Computed values

crystal  symmetry  functional  remark  calculated VBM–CBM gap [eV]
Br$_{8}$CrNa$_{3}$Tl$_{3}$  C2/m  HSE06 hybrid DFT  -  2.81
PrSbO4  P21/c  GW (G₀W₀@r2SCAN)  4f levels left out  4.59
Cs$_{3}$HoNd$_{2}$O$_{6}$  C2/m  HSE06 hybrid DFT  4f levels left out  3.94
C$_{16}$H$_{19}$NO$_{2}$S  P-1  r2SCAN+rVV10  -  3.58
Ac2NiRhO6  P21/c  HSE06 hybrid DFT  -  1.58
Ni$_{2}$PtRb$_{2}$S$_{4}$  Fmmm  HSE06 hybrid DFT  -  2.23
IrSeSn  P2$_{1}$/c  HSE06 hybrid DFT  -  0.91
Sb$_{3}$Sn$_{4}$  R-3m  r2SCAN+rVV10  -  0.00